Computed values

| crystal | symmetry | system | experiment | theory | result |
|---|---|---|---|---|---|
| trigonal SiC | P3m1 | n-type carriers | - | HSE06 + SOC | Seebeck coefficient at 600 K (doping 1e+18 per cm³) -567 μV/K; Seebeck coefficient at 600 K (doping 1e+20 per cm³) -184 μV/K |
| monoclinic Li₂O₂ | C2/m | - | - | DFT (r2SCAN) | electron polaron mass 3.6 m_e |
| hexagonal La₃MnGaSe₇ | P6₃ | - | - | r²SCAN + SOC | orbital moments (spins along c, Mn) 0.016 μB; orbital moments (spins along a, Mn) 0.017 μB |
| hexagonal EuHg₂ | P6/mmm | - | Curie-Weiss temperature = 29 K (AlB2 type) | r²SCAN+U | Curie Weiss temperature 40 K |
| monoclinic La₆CoIr₂ | P2₁/c | Mössbauer hyperfine parameters of 193Ir | - | DFT (r2SCAN) | quadrupole splitting (Ir) -3.57 mm/s; field gradient Vzz (Ir) -23.2 ×10²¹ V/m²; field gradient's asymmetry (Ir) 0.03 |
| orthorhombic TaIrZn₂ | Pmmn | Mössbauer hyperfine parameters of 193Ir | - | DFT (r2SCAN) | quadrupole splitting (Ir) -3.27 mm/s; field gradient Vzz (Ir) -20.9 ×10²¹ V/m²; field gradient's asymmetry (Ir) 0.32 |
| orthorhombic La₃PtAu₂ | Immm | - | - | DFT (r2SCAN) | field gradient Vzz (Pt) -6.68 ×10²¹ V/m²; field gradient's asymmetry (Pt) 0.28; field gradient Vzz (Au) -9.12 ×10²¹ V/m²; field gradient's asymmetry (Au) 0.72; quadrupole coupling size (Au) 121 MHz; highest NQR line (Au) 65.4 MHz |
| triclinic Ba₆AgN₃ | P1̄ | - | - | r²SCAN+rVV10 | plasma frequency 0.79 eV; rms Fermi velocity 1.74 ×10⁵ m/s; resistivity times mean free path 149 ×10⁻¹⁶ Ω m²; lowest plasma frequency 0.44 eV; highest plasma frequency 1.07 eV; resistivity times mean free path along best axis 82.6 ×10⁻¹⁶ Ω m² |